{"compound": "BiAl(BO3)2", "space_group": "R-3", "system": "carriers: electrons", "method": "HSE06 without spin-orbit coupling, at 300 K", "HSE06 electron DOS effective mass without SOC [m₀]": 7.29}
{"compound": "ordered InSe0.75S0.25", "space_group": "R3m", "system": "carriers: electrons", "method": "HSE06 without spin-orbit coupling, at 300 K", "HSE06 electron DOS effective mass without SOC [m₀]": 0.15}
{"compound": "Ba2SrUO6", "space_group": "P21/c", "system": "carriers: electrons", "method": "HSE06 without spin-orbit coupling, at 300 K", "HSE06 electron DOS effective mass without SOC [m₀]": 24.59}
{"compound": "BiTa2O6F", "space_group": "Imma", "system": "carriers: electrons", "method": "HSE06 without spin-orbit coupling, at 300 K", "HSE06 electron DOS effective mass without SOC [m₀]": 0.62}